First-principles data

Task: estimate the r2SCAN meta-GGA result for Cd3ZnHgSe4Te in Cm.
Answer: volume per atom 28.8 Å^3/atom

Task: estimate the DFT (PBEsol) result for germanium dioxide in I4̄, No. 82.
Answer: ΔH_f -1.65 eV atom⁻¹
When GeO2 (amorphous) is measured, the formation enthalpy is -128.4 kcal/mol (298 K).

Q: What does optB86b-vdW give for LaZnSi in P6₃/mmc, No. 194?
A: The volume per atom is 22.2 Å^3/atom.

Task: estimate the r2SCAN meta-GGA result for Nb₂Ru in I4/mmm, No. 139.
Answer: calculated density 9.601 g cm⁻³, average nearest-neighbor distance ⟨d_NN⟩ 2.762 Å, cell length a 3.201 Å, lattice constant c 9.686 Å and average distance from the Nb site to its 14 nearest neighbors 2.967 Å

Q: What does PET-OMat-S+D3(BJ) (machine-learned potential) give for Mo2WSe6 in Cm (at 0.5 GPa)?
A: The min. optical phonon freq. at Γ (imag. as negative) is 118.7 cm^-1.

Task: estimate the r2SCAN meta-GGA result for LaBiFeAlO₆ in R3, No. 146 (remark: not the ground state).
Answer: ΔH_f -2.50 eV atom⁻¹

Q: What does PET-MAD-S 1.6+D3(BJ) (machine-learned potential) give for KMg₄Sb₃ in R3̄m, No. 166?
A: The ΔH_f is -0.61 eV atom⁻¹.

Q: What does HISS give for ordered W₀.₇₅Mo₀.₂₅SO in Pm, No. 6 ([100] axis strained uniaxially by -1%)?
A: The theoretical direct gap E_g,dir is 1.958 eV.

Task: estimate the PET-MAD-S 1.6 (machine-learned potential) result for Al₃P₂As in I4̄m2, No. 119.
Answer: elastic stiffness c44 58.96 GPa, ν (Hill average) 0.249, empirical-model Hv 6.797 GPa, polycrystalline longitudinal sound velocity 6.902 km s⁻¹, v_t (polycrystal) 3.988 km s⁻¹ and Debye temperature (elastic) 475.5 K

Q: What does HSE06 hybrid DFT give for PtZnAgSb in F4̄3m, No. 216?
A: The min. optical phonon freq. at Γ (imag. as negative) is -29.58 cm^-1.

Task: estimate the r2SCAN meta-GGA result for L12 TiCo₃ (remark: doubtful; without LO-TO splitting).
Answer: highest-frequency Γ mode without LO–TO splitting 302 cm^-1

Q: What does DFT (PBEsol) give for VNi₅ in C2/m, No. 12?
A: The density of states N(E) averaged over approximately E_F ± 0.2 eV is 1.040 states/eV per atom, the Hill shear modulus is 105.8 GPa, the Young's modulus E in the Hill approximation is 276.5 GPa, the ν (Hill average) is 0.308, the polycrystalline longitudinal sound velocity is 6.509 km s⁻¹ and the v_t (polycrystal) is 3.431 km s⁻¹.